Simulation summary

PBEsol+DMFT run on cubic MnNi₃S₄ (space group P4̄3m, cubic) finished: largest long-lived d-shell local moment in the paramagnetic state = 0.130 μ_B, highest instantaneous on-site magnetic moment of the d electrons = 1.992 μ_B, QP mass enhancement = 1.349
PBEsol+DMFT run on monoclinic LuScTi₂O₇ (space group C2, monoclinic) finished: largest long-lived d-shell local moment in the paramagnetic state = 0.000 μ_B, highest instantaneous on-site magnetic moment of the d electrons = 1.193 μ_B
PBEsol+DMFT run on orthorhombic chromium tetraboride (space group Immm, orthorhombic), +0.8% equibiaxial strain in (001) finished: largest long-lived d-shell local moment in the paramagnetic state = 0.061 μ_B, highest instantaneous on-site magnetic moment of the d electrons = 1.786 μ_B, QP mass enhancement = 1.111
PBEsol+DMFT run on Ti3RuPd4 (space group P4/mmm) finished: largest long-lived d-shell local moment in the paramagnetic state = 0.151 μ_B, highest instantaneous on-site magnetic moment of the d electrons = 1.596 μ_B, QP mass enhancement = 1.136